Computed values

Calculations on Zr₃HfO₈(112) (I4̄2m, tetragonal) with HSE06, as a correction to r2SCAN yield a HSE06 electron affinity of 2.39 eV and an ionization energy (HSE06) of 8.25 eV.
Calculations on Nb₄Ag₂O₁₁(100) (Cc, monoclinic) with HSE06, as a correction to r2SCAN (remark: from the mean of two faces 0.9 eV apart) yield a HSE06 electron affinity of 4.84 eV and an ionization energy (HSE06) of 8.60 eV.
Calculations on thortveitite-type Ca₂As₂O₇(110) (C2/m, monoclinic) with HSE06, as a correction to r2SCAN (remark: the crystal distorts in a learned potential) yield a HSE06 electron affinity of 2.00 eV and an ionization energy of the lowest-energy surface (HSE06) of 7.76 eV.
Calculations on zircon-type HfSiO₄(100) with HSE06, as a correction to r2SCAN yield a HSE06 electron affinity of 1.89 eV and an ionization energy (HSE06) of 9.13 eV.
With HSE06, as a correction to r2SCAN+U, we obtain for the (001) surface of CaWO4 (I41/a) a HSE06 electron affinity of 2.99 eV and an ionization energy (HSE06) of 8.68 eV.
With HSE06, as a correction to r2SCAN, we obtain for HgCu₂SiSe₃S(110) (Cm, monoclinic) (remark: about 0.3 eV more on a face of like energy; a learned potential puts a cut that couldn't be used 0.11 J/m² lower) a HSE06 electron affinity of 4.29 eV and an ionization energy of the lowest-energy surface (HSE06) of 5.37 eV.
Calculations on the (001) surface of SrV2O6 (Pnma) with HSE06, as a correction to r2SCAN yield a HSE06 electron affinity of 3.75 eV and an ionization energy (HSE06) of 8.24 eV.
With HSE06, as a correction to r2SCAN, we obtain for zircon-type YAsO₄(100) (I4₁/amd, tetragonal) a HSE06 electron affinity of 2.88 eV and an ionization energy (HSE06) of 9.06 eV.
Calculations on the (001) surface of BaSm2W4O16 (C2/c) with HSE06, as a correction to r2SCAN (remark: 4f levels left out) yield a HSE06 electron affinity of 1.64 eV and an ionization energy of the lowest-energy surface (HSE06) of 7.14 eV.
Calculations on the (110) surface of Pb2HfTiO6 (I4mm) with HSE06, as a correction to r2SCAN yield a HSE06 electron affinity of 2.07 eV and an ionization energy of the lowest-energy surface (HSE06) of 5.48 eV.
Calculations on the (001) surface of Sn3WO6 (C2/c) with HSE06, as a correction to r2SCAN yield a HSE06 electron affinity of 3.63 eV and an ionization energy of the lowest-energy surface (HSE06) of 6.52 eV.
With HSE06, as a correction to r2SCAN, we obtain for La₂Si₃O₉(101̄0) (P6₃/m, hexagonal) a HSE06 electron affinity of 1.37 eV and an ionization energy (HSE06) of 7.64 eV.
With HSE06, as a correction to r2SCAN, we obtain for epsilon-V₄Ag₂O₁₁(100) a HSE06 electron affinity of 5.78 eV and an ionization energy (HSE06) of 7.98 eV.
Calculations on ZnLa₂BaO₅(112) (I4/mcm, tetragonal) with HSE06, as a correction to r2SCAN (remark: about 1.0 eV less on a face of like energy) yield a HSE06 electron affinity of 0.83 eV and an ionization energy of the lowest-energy surface (HSE06) of 5.49 eV.
Calculations on the (10-14) surface of calcite-type InBO3 (R-3c) with HSE06, as a correction to r2SCAN yield a HSE06 electron affinity of 3.75 eV and an ionization energy (HSE06) of 8.46 eV.
With HSE06, as a correction to r2SCAN, we obtain for SnHfO₃(010) (Pbam, orthorhombic) a HSE06 electron affinity of 1.76 eV and an ionization energy (HSE06) of 5.10 eV.
With HSE06, as a correction to r2SCAN, we obtain for CdGeO₃ ilmenite(0001) a HSE06 electron affinity of 3.07 eV and an ionization energy of the lowest-energy surface (HSE06) of 6.45 eV.
Calculations on LaBO₃(101) (Pnma, orthorhombic) with HSE06, as a correction to r2SCAN yield a HSE06 electron affinity of -0.05 eV and an ionization energy (HSE06) of 6.62 eV.
With HSE06, as a correction to r2SCAN, we obtain for Ta₂Cd₄O₉(0001) (P3̄c1, trigonal) a HSE06 electron affinity of 2.52 eV and an ionization energy of the lowest-energy surface (HSE06) of 6.39 eV.
Calculations on the (011) surface of La2OSe2 (P21/c) with HSE06, as a correction to r2SCAN yield a HSE06 electron affinity of 2.35 eV and an ionization energy of the lowest-energy surface (HSE06) of 5.33 eV.
With HSE06, as a correction to r2SCAN, we obtain for the (100) surface of ZnSiO3 (Cmme) a HSE06 electron affinity of 2.36 eV and an ionization energy of the lowest-energy surface (HSE06) of 7.74 eV.
Calculations on the (010) surface of BaBeSiO4 (Cm) with HSE06, as a correction to r2SCAN yield a HSE06 electron affinity of 2.08 eV and an ionization energy (HSE06) of 8.40 eV.
With HSE06, as a correction to r2SCAN, we obtain for the (101̄0) surface plane of CTGS (TaGa₃Ca₃Si₂O₁₄) a HSE06 electron affinity of 2.94 eV and an ionization energy (HSE06) of 8.79 eV.
With HSE06, as a correction to r2SCAN, we obtain for Cd₃SiO₅(101) (P4/nmm, tetragonal) a HSE06 electron affinity of 4.41 eV and an ionization energy (HSE06) of 6.93 eV.
With HSE06, as a correction to r2SCAN, we obtain for the (110) surface of CsCuO (Cmcm) a HSE06 electron affinity of 0.06 eV and an ionization energy of the lowest-energy surface (HSE06) of 2.31 eV.
Calculations on Ca₂SrO₃(101̄2) (P3̄m1, trigonal) with HSE06, as a correction to r2SCAN yield a HSE06 electron affinity of -0.24 eV and an ionization energy of the lowest-energy surface (HSE06) of 4.77 eV.
With HSE06, as a correction to r2SCAN, we obtain for GaLiSe₂(010) (Pna2₁, orthorhombic) a HSE06 electron affinity of 3.39 eV and an ionization energy of the lowest-energy surface (HSE06) of 6.60 eV.
Calculations on Mo₂Zn₃O₉(101) (P2₁/m, monoclinic) with HSE06, as a correction to r2SCAN (remark: about 1.2 eV more on a face of like energy) yield a HSE06 electron affinity of 3.25 eV and an ionization energy (HSE06) of 8.05 eV.
With HSE06, as a correction to r2SCAN, we obtain for VLuO₄(110) (C2/m, monoclinic) a HSE06 electron affinity of 2.85 eV and an ionization energy (HSE06) of 7.67 eV.
Calculations on Bi₂SiO₅(310) (Cmc2₁, orthorhombic) with HSE06, as a correction to r2SCAN (remark: about 1.4 eV less on a face of like energy) yield a HSE06 electron affinity of 3.27 eV and an ionization energy (HSE06) of 7.29 eV.
With HSE06, as a correction to r2SCAN, we obtain for BiErSr₂O₆(001) (P2₁/c, monoclinic) (remark: from the mean of two faces 1.3 eV apart; about 1.3 eV more on a face of like energy; 4f levels left out) a HSE06 electron affinity of 2.02 eV and an ionization energy of the lowest-energy surface (HSE06) of 5.99 eV.
Calculations on the (001) surface of LuTiO3Br (C2/m) with HSE06, as a correction to r2SCAN yield a HSE06 electron affinity of 4.01 eV and an ionization energy (HSE06) of 8.25 eV.